DFT results

| Crystal | Symmetry | System | Theory | Remark | Result |
|---|---|---|---|---|---|
| monoclinic HfO2 | P21/c | Os on Hf's site, net spin 2 μB at charge 0 and 1 μB at charge -1 | DFT (r2SCAN) | the host also self-traps holes; such barriers missed their lab check, and real ones can be far lower | Marcus barrier height for hole trapping at the defect with charge -1 1.40 eV |
| an adlayer of atomic F on Ir(111) | - | 1.03 nm² cell | rev-vdW-DF2 | at best metastable in rev-vdW-DF2; a forced packing, past saturation | E_f per adsorbate at 21.3 nm⁻² (average, referenced to F2(g)) -1.40 eV |